With hybrid DFT (HSE06), we obtain for a Si atom (bonded to 4 O at 1.60 to 1.63 Å; 1.1 Å into the amorphous SiO2 from the interface) in a stack of SiO2/Si(001) (model 3) (remark: one small model of the interface) a ground-state Si partial charge from intrinsic atomic orbitals of 1.83 e.

With hybrid DFT (HSE06), we obtain for a Si atom (bonded to 2 O at 1.57 to 1.58 Å and 1 C at 1.78 Å; 2.0 Å from the defect's centre; 1.0 Å into the amorphous SiO2 from the interface at the C face (000-1) of 4H-SiC) at an O vacancy (charge +2; 1.7 Å into the amorphous SiO2 from the interface at the C face (000-1) of 4H-SiC) in a stack of SiO2 on the polar faces of 4H-SiC (remark: one small model of the interface) a ground-state Si partial charge from intrinsic atomic orbitals of 1.65 e.